1. gold aluminum selenide AuAlSe2 in I-42m, no. 121: r2SCAN+rVV10 average atomic basin volume of gold from Bader analysis 27.3 Å^3, average atomic basin volume of aluminum from Bader analysis 6.8 Å^3, average atomic basin volume of selenium from Bader analysis 33.7 Å^3
2. rhodium copper gallium boride Rh5Cu2GaB2 in P4/mbm, no. 127: DFT (r2SCAN) average atomic basin volume of rhodium from Bader analysis 15.0 Å^3, average atomic basin volume of copper from Bader analysis 11.3 Å^3, average atomic basin volume of gallium from Bader analysis 10.8 Å^3, average atomic basin volume of boron from Bader analysis 6.4 Å^3
3. intermetallic Nb5Sn in Cmmm, no. 65: DFT (r2SCAN) average atomic basin volume of niobium from Bader analysis 17.7 Å^3, average atomic basin volume of tin from Bader analysis 22.6 Å^3
4. intermetallic VNi2Ir in I-4m2, no. 119: DFT (r2SCAN) average atomic basin volume of vanadium from Bader analysis 8.8 Å^3, average atomic basin volume of nickel from Bader analysis 10.9 Å^3, average atomic basin volume of iridium from Bader analysis 17.4 Å^3
5. AgAu2Bi2 in P4/mbm: DFT (r2SCAN) average atomic basin volume of silver from Bader analysis 20.6 Å^3, average atomic basin volume of gold from Bader analysis 22.6 Å^3, average atomic basin volume of bismuth from Bader analysis 25.4 Å^3
6. yttrium actinium uranium oxide YAcUO6 in P-31c, no. 163: DFT (r2SCAN) average atomic basin volume of yttrium from Bader analysis 12.8 Å^3, average atomic basin volume of actinium from Bader analysis 23.4 Å^3, average atomic basin volume of uranium from Bader analysis 14.4 Å^3, average atomic basin volume of oxygen from Bader analysis 16.7 Å^3
7. lithium tantalum oxide Li15Ta16O48 in R3, no. 146: DFT (r2SCAN) average atomic basin volume of lithium from Bader analysis 3.1 Å^3, average atomic basin volume of tantalum from Bader analysis 9.0 Å^3, average atomic basin volume of oxygen from Bader analysis 13.6 Å^3
8. Cu2Sb2S5 in C2/m, no. 12: r2SCAN+rVV10 average atomic basin volume of copper from Bader analysis 12.8 Å^3, average atomic basin volume of antimony from Bader analysis 21.7 Å^3, average atomic basin volume of sulfur from Bader analysis 25.2 Å^3
9. platinum bismuth sulfide Pt3Bi2S2 in I213, no. 199: DFT (r2SCAN) average atomic basin volume of platinum from Bader analysis 21.1 Å^3, average atomic basin volume of bismuth from Bader analysis 23.9 Å^3, average atomic basin volume of sulfur from Bader analysis 21.1 Å^3
10. TlICl4 in Fddd: r2SCAN+rVV10 average atomic basin volume of thallium from Bader analysis 32.1 Å^3, average atomic basin volume of iodine from Bader analysis 25.8 Å^3, average atomic basin volume of chlorine from Bader analysis 31.0 Å^3
11. cesium lanthanum plutonium telluride Cs3La2PuTe6 in C2/m, no. 12: r2SCAN+rVV10 average atomic basin volume of cesium from Bader analysis 41.1 Å^3, average atomic basin volume of lanthanum from Bader analysis 24.0 Å^3, average atomic basin volume of plutonium from Bader analysis 24.0 Å^3, average atomic basin volume of tellurium from Bader analysis 51.7 Å^3
12. ytterbium yttrium sulfide YbY2S4 in I-42d, no. 122: DFT (r2SCAN) average atomic basin volume of ytterbium from Bader analysis 15.1 Å^3, average atomic basin volume of yttrium from Bader analysis 14.3 Å^3, average atomic basin volume of sulfur from Bader analysis 25.4 Å^3
13. C14H6N2O4 in P-1, no. 2: r2SCAN+rVV10 average atomic basin volume of carbon from Bader analysis 8.4 Å^3, average atomic basin volume of hydrogen from Bader analysis 4.8 Å^3, average atomic basin volume of oxygen from Bader analysis 18.0 Å^3, average atomic basin volume of nitrogen from Bader analysis 14.0 Å^3
14. intermetallic Hf3Co2Ni in Cmmm, no. 65: DFT (r2SCAN) average atomic basin volume of hafnium from Bader analysis 14.2 Å^3, average atomic basin volume of cobalt from Bader analysis 17.6 Å^3, average atomic basin volume of nickel from Bader analysis 17.6 Å^3
15. intermetallic CaY2Pd4Ga2 in C2/m, no. 12: DFT (r2SCAN) average atomic basin volume of calcium from Bader analysis 14.5 Å^3, average atomic basin volume of yttrium from Bader analysis 16.5 Å^3, average atomic basin volume of palladium from Bader analysis 24.6 Å^3, average atomic basin volume of gallium from Bader analysis 19.6 Å^3
16. lanthanum nickel indium antimonide La2Ni4InSb3 in P-4m2, no. 115: DFT (r2SCAN) average atomic basin volume of lanthanum from Bader analysis 22.1 Å^3, average atomic basin volume of nickel from Bader analysis 15.7 Å^3, average atomic basin volume of indium from Bader analysis 20.3 Å^3, average atomic basin volume of antimony from Bader analysis 24.6 Å^3
17. iron cobalt phosphide FeCoP in P-62m, no. 189: DFT (r2SCAN) average atomic basin volume of iron from Bader analysis 9.6 Å^3, average atomic basin volume of cobalt from Bader analysis 9.8 Å^3, average atomic basin volume of phosphorus from Bader analysis 12.9 Å^3
18. intermetallic YCu2Ga in P63/mmc, no. 194: DFT (r2SCAN) average atomic basin volume of yttrium from Bader analysis 15.3 Å^3, average atomic basin volume of copper from Bader analysis 17.1 Å^3, average atomic basin volume of gallium from Bader analysis 18.7 Å^3
19. intermetallic VWRh2 in P4/mmm, no. 123: DFT (r2SCAN) average atomic basin volume of vanadium from Bader analysis 9.5 Å^3, average atomic basin volume of tungsten from Bader analysis 14.7 Å^3, average atomic basin volume of rhodium from Bader analysis 15.9 Å^3
20. intermetallic Hf4Co3Al16 in P4/mmm, no. 123: DFT (r2SCAN) average atomic basin volume of hafnium from Bader analysis 16.3 Å^3, average atomic basin volume of cobalt from Bader analysis 28.2 Å^3, average atomic basin volume of aluminum from Bader analysis 13.4 Å^3
21. intermetallic RhPd5Au6 in Immm, no. 71: DFT (r2SCAN) average atomic basin volume of rhodium from Bader analysis 15.0 Å^3, average atomic basin volume of palladium from Bader analysis 15.1 Å^3, average atomic basin volume of gold from Bader analysis 17.1 Å^3
22. intermetallic ZrPdAgIn in F-43m, no. 216: DFT (r2SCAN) average atomic basin volume of zirconium from Bader analysis 14.5 Å^3, average atomic basin volume of palladium from Bader analysis 21.2 Å^3, average atomic basin volume of silver from Bader analysis 19.5 Å^3, average atomic basin volume of indium from Bader analysis 18.7 Å^3
23. Hf3NbFe4 in P4/mmm: DFT (r2SCAN) average atomic basin volume of hafnium from Bader analysis 13.9 Å^3, average atomic basin volume of niobium from Bader analysis 14.7 Å^3, average atomic basin volume of iron from Bader analysis 16.3 Å^3
24. intermetallic Pd2TiIn in P63/mmc, no. 194: DFT (r2SCAN) average atomic basin volume of palladium from Bader analysis 19.6 Å^3, average atomic basin volume of titanium from Bader analysis 11.1 Å^3, average atomic basin volume of indium from Bader analysis 18.8 Å^3
25. indium aluminum phosphide In2AlP3 in I-4m2, no. 119: DFT (r2SCAN) average atomic basin volume of indium from Bader analysis 21.0 Å^3, average atomic basin volume of aluminum from Bader analysis 6.8 Å^3, average atomic basin volume of phosphorus from Bader analysis 31.4 Å^3
26. intermetallic Sc2Au2In in P4/mbm, no. 127: DFT (r2SCAN) average atomic basin volume of scandium from Bader analysis 11.2 Å^3, average atomic basin volume of gold from Bader analysis 26.9 Å^3, average atomic basin volume of indium from Bader analysis 25.1 Å^3
27. rubidium copper magnesium selenide RbCuMgSe2 in Cmme, no. 67: r2SCAN+rVV10 average atomic basin volume of rubidium from Bader analysis 28.5 Å^3, average atomic basin volume of copper from Bader analysis 19.4 Å^3, average atomic basin volume of magnesium from Bader analysis 6.4 Å^3, average atomic basin volume of selenium from Bader analysis 38.8 Å^3
28. rubidium cerium hafnium selenide Rb3Ce2HfSe6 in C2/m, no. 12: r2SCAN+rVV10 average atomic basin volume of rubidium from Bader analysis 28.2 Å^3, average atomic basin volume of cerium from Bader analysis 21.9 Å^3, average atomic basin volume of hafnium from Bader analysis 14.5 Å^3, average atomic basin volume of selenium from Bader analysis 37.2 Å^3
29. potassium yttrium titanium oxide KYTi2O6 in C2/c, no. 15: DFT (r2SCAN) average atomic basin volume of potassium from Bader analysis 18.6 Å^3, average atomic basin volume of yttrium from Bader analysis 12.6 Å^3, average atomic basin volume of titanium from Bader analysis 8.4 Å^3, average atomic basin volume of oxygen from Bader analysis 17.4 Å^3
30. Ni2In-type SrF2 in P63/mmc: DFT (r2SCAN) average atomic basin volume of strontium from Bader analysis 15.8 Å^3, average atomic basin volume of fluorine from Bader analysis 13.1 Å^3
31. Mn2Er2O7 pyrochlore: r2SCAN+U average atomic basin volume of erbium from Bader analysis 12.0 Å^3, average atomic basin volume of manganese from Bader analysis 6.8 Å^3, average atomic basin volume of oxygen from Bader analysis 11.7 Å^3
32. intermetallic PrPdGa in Pnma, no. 62: DFT (r2SCAN) average atomic basin volume of praseodymium from Bader analysis 21.0 Å^3, average atomic basin volume of palladium from Bader analysis 23.7 Å^3, average atomic basin volume of gallium from Bader analysis 19.0 Å^3